* Y6Sb2As3Te (space group P-1), point defect Te_i^{0}, 36-site supercell, all Δμ = 0 relative to the elemental phases: GGA-PBEsol ΔE_f 3.17 eV
* MgCd2ZnTe4 (space group R3m): DD-PBE0 calculated largest energy gap near the Fermi level 1.814 eV, calculated occupied-unoccupied gap 1.814 eV
* Hf2SnS6, point defect V_S^{0} in a sheet, 36-atom simulation cell: GGA-PBEsol EA 5.50 eV
* Mg6IrZn (space group I4/mmm): optB88-vdW (remark: doubtful: it includes the strain energy of another functional's geometry) formation energy from the elements -0.18 eV atom⁻¹
* Ba4Pd3 (space group I-43d), point defect Ni_Pd, 1-in-12 replacement: HSE density of states within about 0.4 eV of the Fermi energy 0.489 states/eV per atom
* ilmenite-type zinc metatitanate, point defect Ni_Zn, 25% Ni-doped: GGA-PBEsol total magnetic moment per cell 2 Bohr magnetons, max. atomic spin moment m_s 1.514 Bohr magnetons
* CsAu2F7 (space group C2/c), (001) face, 6.3 Å thick film: r²SCAN ionization potential (IP) 8.19 eV
* epsilon-dititanium nitride: GGA-PBEsol density of states within about 0.4 eV of the Fermi energy 0.507 states/eV per atom